formula, symmetry, functional, result
cubic NaLi2Sb, Fm-3m, r2SCAN+rVV10, formation energy -0.69 eV/atom
rhombohedral potassium iododichloride (KICl2), R-3m, PBE, formation energy -1.11 eV/atom
Al4Ge4Si3As5, P-4m2, r²SCAN, volume 22.5 Å³/atom
LiBaCl3, I4/mcm, r²SCAN, density 3.52 g/cm³; energy above competing phases 36 meV/atom; cohesive energy 4.06 eV/atom
tetragonal GaAl4Sb5O20, I41md, r²SCAN, density 5.93 g/cm³; energy above competing phases 1 meV/atom; cohesive energy 5.10 eV/atom
tetragonal Be(CN)2, P42nm, optB86b-vdW, density 1.32 g/cm³; energy above competing phases 389 meV/atom
hexagonal ZrBeSi, P-6m2, "PET-MAD, harmonic (on a structure that the potential relaxed and DFT didn't)", "lowest optical phonon at Γ (negative if imaginary) by a learned potential 292 cm⁻¹; highest phonon at Γ without the LO shift by a learned potential 696 cm⁻¹; lowest phonon among the waves that double the cell (negative if imaginary) by a learned potential 90 cm⁻¹; most imaginary phonon (negative, or 0 if there is none) by a learned potential 0 cm⁻¹; top of the phonon spectrum by a learned potential 722 cm⁻¹; mean phonon frequency by a learned potential 348 cm⁻¹"
tetragonal MgPt5Se, P4/mmm, r²SCAN, resistivity at 300 K of a square wire 8 nm wide in r2SCAN 43.6 μΩ cm